DFT results

At the HSE06-D3(BJ)//r2SCAN+rVV10 level, the etch step (*Si)SiHF2 + H2O(g) → *SiH + SiHF2(OH)(g) (H2O breaking the last Si-Si back bond) on Si(111) with a monolayer of H (one on each outermost Si atom) (1.15 nm² surface cell) (remark: its k-points omit Γ, so the gap may be too wide) shows a lowest unoccupied eigenvalue of the reacted slab, referenced to the vacuum level, with no gas-phase products present of -3.43 eV.